Simulation summary

LAK on r²SCAN geometries predicts that an O vacancy (charge +1; the missing O was bonded to 3 In; nearest metals In at 2.1 Å, In at 2.3 Å, In at 2.4 Å, Ga at 3.6 Å and Zn at 3.7 Å) in InGaZnO4 (amorphous, low density, 5.53 g/cm³) (remark: not checked against measurements; a learned potential made the glass; this form is never the stable one in HSE06) has a standard deviation of the complete electron paramagnetic resonance line shape from hyperfine coupling to indium, gallium and hydrogen nuclei of 522.9 mT, a square root of the second central moment of the full EPR spectrum due to In, Ga and H hyperfine interactions without the nucleus contributing most of 24.6 mT and a normalized participation ratio of the spin density (~170-atom cell) of 0.039.